Computed values

Calculations on tetragonal VNb2Mo5 (space group I4/mmm, No. 139) with r2SCAN+SOC yield a mean density of states in a window of roughly ±0.2 eV centred on EF of 0.499 states/eV per atom.